DFT results

| crystal | symmetry | case | method | remark | result |
|---|---|---|---|---|---|
| wurtzite AlN | #186 | pair made of a magnesium-on-aluminum substitution and a magnesium-on-aluminum substitution (MgAl–MgAl), charge -1, spin 1/2, about Cs symmetry, nucleus: N with 3 Al at 1.85 to 1.87 Å and 1 Mg at 2.06 Å, 3.12 Å from the atom with the most spin | DD-PBE0 on HSE06 geometries | - | isotropic ¹⁴N hyperfine coupling a 4.87 MHz; axial ¹⁴N hyperfine coupling b (A∥ = a + 2b) 4.27 MHz; quadrupole coupling eQVzz/h of ¹⁴N 0.44 MHz; net spin on the atom (in its Voronoi cell) 0.080 electrons |
| hexagonal GaN | - | pair made of a lithium-on-gallium substitution and a zinc-on-gallium substitution (LiGa–ZnGa), charge -1, spin 1, about Cs symmetry, nucleus: N with 2 Ga at 1.92 Å, 1 Zn at 2.00 Å and 1 Li at 2.19 Å, 3.56 Å from the atom with the most spin | PBEsol on HSE06 geometries | - | isotropic ¹⁴N hyperfine coupling a 8.53 MHz; axial ¹⁴N hyperfine coupling b (A∥ = a + 2b) 11.6 MHz; quadrupole coupling eQVzz/h of ¹⁴N 2.31 MHz; net spin on the atom (in its Voronoi cell) 0.581 electrons |
| beta-Si3N4 | - | technetium-on-silicon substitution (TcSi), charge +1, spin 1, about Cs symmetry, nucleus: N with 2 Si at 1.76 Å and 1 Tc at 1.92 Å, 1.92 Å from the atom with the most spin | r²SCAN on HSE06 geometries | in a test radical the isotropic part was over 25% off the all-electron value | isotropic ¹⁴N hyperfine coupling a 1.87 MHz; axial ¹⁴N hyperfine coupling b (A∥ = a + 2b) 2.83 MHz |
| h-BN | - | pair made of a magnesium-on-boron substitution and a nitrogen-on-boron antisite (MgB–NB), at the measured lattice, charge 0, spin 1/2, about C1 symmetry, nucleus: N with 1 N at 1.31 Å, 1 B at 1.44 Å and 1 Mg at 1.94 Å, 1.31 Å from the atom with the most spin | PBEsol on HSE06 geometries | - | isotropic ¹⁴N hyperfine coupling a 3.45 MHz; axial ¹⁴N hyperfine coupling b (A∥ = a + 2b) 9.63 MHz; net spin on the atom (in its Voronoi cell) 0.190 electrons |